Computed values

According to PET-MAD-S 1.6+D3(BJ) (machine-learned potential), MgPbHg2Te4 (space group I-42m) has a lowest Γ-point phonon frequency excluding acoustic modes (imaginary reported as negative) of 21.41 1/cm.

According to r2SCAN, trigonal mercury zinc sulfide (HgZn3S4) (space group P3m1) has a lowest Γ-point phonon frequency excluding acoustic modes (imaginary reported as negative) of 28.29 1/cm.

At the MACE-MPA-0 (machine-learned potential) level, orthorhombic SnGe3Si6 (space group Imm2) shows a lowest Γ-point phonon frequency excluding acoustic modes (imaginary reported as negative) of 54.63 1/cm.

At the PBEsol level, CaB2O4 (space group I4/m) shows a lowest Γ-point phonon frequency excluding acoustic modes (imaginary reported as negative) of -143.8 1/cm.

At the SevenNet-l3i5 (machine-learned potential) level, orthorhombic TiAg5 intermetallic (space group Cmmm) shows a lowest Γ-point phonon frequency excluding acoustic modes (imaginary reported as negative) of 88.76 1/cm.

At the EAM (force field) level, tetragonal WPdNi6 intermetallic (space group P4/mmm) shows a lowest Γ-point phonon frequency excluding acoustic modes (imaginary reported as negative) of 115.0 1/cm.

According to PBEsol, trigonal iron aluminum silicide (Fe2Al2Si) (space group P-3m1) has a lowest Γ-point phonon frequency excluding acoustic modes (imaginary reported as negative) of 181.6 1/cm.

According to r2SCAN+D3(BJ), monoclinic C8H6Se2 (space group P21/c) (at a pressure of 1.5 GPa) has a lowest Γ-point phonon frequency excluding acoustic modes (imaginary reported as negative) of 43.58 1/cm.

According to SevenNet-l3i5+D3(BJ) (machine-learned potential), tetragonal Na2H4InO4F (space group P4/nmm) has a lowest Γ-point phonon frequency excluding acoustic modes (imaginary reported as negative) of -32.42 1/cm.

According to MACE-MPA-0 (machine-learned potential), Ba2RuCdO6 (space group Fm-3m) has a lowest Γ-point phonon frequency excluding acoustic modes (imaginary reported as negative) of -98.76 1/cm.

According to PBEsol, Sr2NbO4 (space group I4/mmm) has a lowest Γ-point phonon frequency excluding acoustic modes (imaginary reported as negative) of 87.13 1/cm.

At the MACE-MPA-0 (machine-learned potential) level, trigonal Li2C2N2TeSe (space group P3m1) shows a lowest Γ-point phonon frequency excluding acoustic modes (imaginary reported as negative) of 15.11 1/cm.

According to r2SCAN, Co2AgCu (space group P4mm) has a lowest Γ-point phonon frequency excluding acoustic modes (imaginary reported as negative) of 98.20 1/cm.

At the SevenNet-l3i5 (machine-learned potential) level, Ca2Ir4CdSi3 (space group P-4m2) shows a lowest Γ-point phonon frequency excluding acoustic modes (imaginary reported as negative) of 29.67 1/cm.

At the HSE06 level, tetragonal tantalum platinum germanide (TaPt6Ge) (space group P4/mmm) shows a lowest Γ-point phonon frequency excluding acoustic modes (imaginary reported as negative) of 51.57 1/cm.

At the PBEsol level, orthorhombic vanadium platinum carbide (V5PtC2) (space group Immm) shows a lowest Γ-point phonon frequency excluding acoustic modes (imaginary reported as negative) of 110.4 1/cm.

According to r2SCAN, monoclinic ruthenium nickel silicide (Ru4NiSi5) (space group C2/m) has a lowest Γ-point phonon frequency excluding acoustic modes (imaginary reported as negative) of 77.14 1/cm.

At the LDA level, alpha-krypton(II) fluoride (at a pressure of 2 GPa) shows a lowest Γ-point phonon frequency excluding acoustic modes (imaginary reported as negative) of 180.8 1/cm.

At the optPBE-vdW level, La2SnCl2 (space group R-3m) shows a lowest Γ-point phonon frequency excluding acoustic modes (imaginary reported as negative) of 70.20 1/cm.

According to HSE06, Zn2CdTe3 (space group Cmc21) has a lowest Γ-point phonon frequency excluding acoustic modes (imaginary reported as negative) of 37.44 1/cm.

At the PET-OMat-S (machine-learned potential) level, cubic CuSnBi intermetallic (space group P-43m) shows a lowest Γ-point phonon frequency excluding acoustic modes (imaginary reported as negative) of 37.11 1/cm.

At the PET-OMat-S (machine-learned potential) level, monoclinic La4Zr3TiBi2Sb2 (space group C2) shows a lowest Γ-point phonon frequency excluding acoustic modes (imaginary reported as negative) of 56.17 1/cm.

According to PBEsol, dolomite CaMgC2O6 (uniaxial strain ∥ [11-20]: +1.6%) has a lowest Γ-point phonon frequency excluding acoustic modes (imaginary reported as negative) of 146.8 1/cm, a mean electronic dielectric constant ε∞ of 2.819 and a directionally averaged long-wavelength refractive index of 1.679. In experiments on unstrained CaMgC2O6 (dolomite, R-3), the refractive index is 1.62 (at 589 nm, mean of principal indices).

At the EAM (force field) level, trigonal CoNi4Al5 intermetallic (space group P3m1) (remark: doubtful: it relaxed to a cell whose proportions differ from the given one's by over 8%) shows a lowest Γ-point phonon frequency excluding acoustic modes (imaginary reported as negative) of 31.33 1/cm.